Simulation summary

ωB97X-D3(BJ) gives ZrF₄ + AlH₃ → ZrHF₃ + AlH₂F (gas-phase ligand exchange) a r(Zr–H) for the bond formed in the first product of 1.85 Å, a Mayer bond order of the new Zr-H bond in the first product of 0.97, a Hirshfeld charge q(Zr) in the first product of 0.95 e, a distance between the newly bonded Al and F atoms in the second product of 1.66 Å, a BO_Mayer(Al–F) of the new bond in product 2 of 1.08 and a Hirshfeld charge of the aluminum atom in the second product of 0.61 e.

ωB97X-D3(BJ) gives gaseous ZrHCl⁻ (doublet, anion of: chlorohydridozirconium) a zirconium–hydrogen distance of 1.943 Å, a zirconium–chlorine distance of 2.432 Å and an angle subtended at Zr by Cl and H of 153 °.